DFT results

Compound  Case  Theory  Remark  Result
amorphous SiO2 surface bearing 4.1 OH groups per nm²  reaction O-H* + Ru(PhEt)(Et-chd) → O-Ru(PhEt)(Et-chd·H)* (Ru(PhEt)(Et-chd) = (1-ethyl-1,4-cyclohexadiene)(ethylbenzene)ruthenium) at a full inhibitor layer of acetic acid (bound by AcOH + OH* → C2H3O2* + H2O; 3.4 per nm²), less one molecule per cell,, 1.45 nm² slab cell, gas phase at 10 Pa  transition-state theory on HSE06-D3(BJ)//r2SCAN+rVV10  not checked against measurements; a spectator ligand has slipped on or left its metal; an unconfirmed saddle; crowded by its periodic images; one patch of a glass that a learned potential made; the product can fall back, so it assumes a further step that takes 1 s; the slab has a lower form; with estimated vibrations  common logarithm of the net per-site reaction rate in s⁻¹ at 150 °C, competition from other reactions ignored -21.2; common logarithm of the net per-site reaction rate in s⁻¹ at 250 °C, competition from other reactions ignored -20.3; common logarithm of the net per-site reaction rate in s⁻¹ at 350 °C, competition from other reactions ignored -19.7
β-Si3N4(0001) with 6.0 OH and 6.0 NH per nm², carrying the product of O-H* + Ru(EtCp)2 → O-Ru(EtCp)* + EtCpH  reaction Ru(EtCp)* + H2 → RuH(EtCp)* + H* (with that H on an atom that held the fragment), 1.50 nm² periodic slab model  r2SCAN+rVV10  not checked against measurements; the slab has a lower form  energy of the transition state with respect to the separated reactants 0.54 eV; reaction energy from the separated reactants to the adsorbed products -0.08 eV
amorphous InGaZnO4 bearing 6.9 OH groups per square nanometer  C atom (bonded to 2 O, and to O of the surface) of intact adsorbed CO2, at a coverage of 0.86/nm²  PBEsol ΔSCF on r2SCAN+rVV10 geometries  not checked against measurements; one small patch, and a learned potential made the glass; the surface is metastable, as it has a lower form; at best metastable, as a reacted form is lower; a bond of the surface opens  XPS chemical shift of C 1s vs. C bonded to 2 O in CO2(g) -3.38 eV
gaseous CoF2(OH)⁻  quartet, anion of: difluoro(hydroxo)cobalt  ωB97X-D3(BJ)  -  zero-point energy correction 0.416 eV; ω_min (harmonic) 116 cm^-1; highest ν_harm 3915 cm^-1